Calculated properties

formula  symmetry  system  functional  result
silicon monophosphide  P-3m1, No. 164  -1% biaxial strain parallel to (0001)  DFT (LDA)  energy difference ΔE with respect to the unstrained lattice 2.241 meV atom⁻¹; direction-averaged in-plane stress σip (positive for tension) -1.855 GPa
tetragonal CuO2Sr  -  uniaxial [100] strain of +1.5%  DFT-r2SCAN  near-Fermi-level density of states (DOS, window half-width ≈ 0.2 eV) 0.176 states/eV per atom; mean Fermi velocity ⟨vF⟩ 6.865 10⁵ m/s; energy difference ΔE with respect to the unstrained lattice 1.838 meV atom⁻¹; applied uniaxial stress (σ > 0 for tension) 2.925 GPa